Ir(111), with a quarter layer of O in fcc hollows (2×2), surface Ir atom (bonded to O and 9 Ir, and to Hf of the adsorbate; 1.3 Å below the adsorbate-free surface's top heavy atom) beside reacted HfI4 (split into HfI3 (on Ir and O) and I (on Ir)), coverage 0.98 per nm² by r2SCAN on r2SCAN+rVV10 geometries (remark: other products may be lower) => initial-state Bader charge of Ir (no core hole) -0.01 e, Q_Bader of Ir (final state, incl. core-hole charge) -0.15 e